DFT results

formula; system; functional; remark; result
amorphous In-Ga-Zn oxide (In:Ga:Zn = 2:2:1); "O atom (bonded to 2 In and 1 Ga; 2.14 Å from the defect) at interstitial H (charge -1; as a hydroxyl; nearest metals Ga at 2.7 Å, In at 2.7 Å, In at 2.8 Å, In at 2.9 Å and In at 3.1 Å)"; r2SCAN; "such values missed their lab check; a learned potential made the glass; metals trap two of the electrons, and in HSE06 such forms are almost never as stable as charge +1"; "electric quadrupole coupling constant C_Q of the O-17 nucleus 5.37 MHz; electric-field-gradient (EFG) asymmetry η 0.23"
NH₃ adsorption complex on an isolated two-dimensional WSe₂ single layer; coverage 0.66 per nm², intact; ωB97M-V//r2SCAN+rVV10; not checked against measurements; ΔE_ads (negative means binding) -0.18 eV
CH₂CHCCH* dissociation to CHCHCCH* + H* over the hexagonal MoSi₂(101̄1) surface with Si termination; -; harmonic transition-state theory on rev-vdW-DF2; "this method missed its lab check on barriers; a much lower path may exist"; "log10 of the forward rate constant in s⁻¹ at 200 °C 2.2; log10 of the forward rate constant in s⁻¹ at 300 °C 4.1; log10 of the forward rate constant in s⁻¹ at 400 °C 5.4; common logarithm of the rate constant of the back reaction in s⁻¹ per site, at 300 °C and unit coverages 4.2; log10 of the reactive sticking probability at 300 °C 0.0"
β-Ga2O3 (C2/m) with Ge on 1.67% of the Ga sites (6.3×10²⁰ cm⁻³); periodic array of neutral dopants, site beside 4 O, at the undoped r2SCAN lattice, site symmetry m, no spin-orbit coupling; LAK on r2SCAN geometries; "the same calculation in HSE06 missed its lab check; another form is close in energy, and other methods may prefer it"; calculated change in the gap between the host-like VBM and CBM on doping -0.046 eV